DFT results

We ran HSE06 on r2SCAN geometries on an O atom (bonded to 2 In and 2 Ga at 1.86 to 2.19 Å) in a-InGaO (In:Ga = 1:2) (defect-free, quenched sample 7) (remark: such values missed their lab check; a learned potential made the glass) and found that its oxygen-17 quadrupolar coupling C_Q is -1.61 MHz. We ran PBEsol on the band of the Si-O stretch of O bonded to Mo and Si (mixed with the symmetric Mo-O stretch of O bonded to Mo; Mo-O stretch of O bonded to Mo and Si; one mode per cell) at the reacting site after the step O-SiMe3* + MoO2Cl2 → O-MoO2Cl* + SiMe3Cl (earlier: SiMe3(NMe2) binds at O-H and loses NMe2 as HNMe2) on hydroxylated (101) face of α-cristobalite SiO2 with 4.9 OH nm⁻² present as single silanols (1.6 nm² cell) (remark: not checked against measurements; the product may have lower forms; rough, from few k-points) and found that its absolute IR intensity A per cell (E ∥ surface, both directions summed) is 120 km/mol.